DFT results

gas-phase reaction Pt(CH3)2(cod) → Pt(CH3)2 + cod, cod: 1,5-cyclooctadiene; r²SCAN-D4//PBE0-D3(BJ) (remark: not checked against measurements); enthalpy change for the reaction at 298 K: 240.1 kJ/mol
the gas-phase reaction Ge(NEt2)4 + H2O → Ge(NEt2)3(OH) + HNEt2; PBE0-D3(BJ) (remark: not checked against measurements); ΔH(298 K) of reaction: -26.8 kJ/mol; reaction entropy at a temperature of 298 K and a pressure of 1 bar: 58 J/(mol K)
gas-phase reaction La(NEt2)3 → La(NHEt)(NEt2)2 + C2H4; CCSD(T)//PBE0-D3(BJ) (remark: not checked against measurements); ΔH(298 K) of reaction: 79.7 kJ/mol
vapor-phase SiF2 insertion into a bond of MoO2Cl2 producing MoO2(SiClF2)Cl; PW6B95-D3(BJ)//ωB97X-D3(BJ) (remark: the same calculation in ωB97M-V missed its lab check on transition metals' reaction enthalpies; a species has a lower, rearranged form); molar reaction enthalpy ΔrH at T = 298 K: -104.2 kJ/mol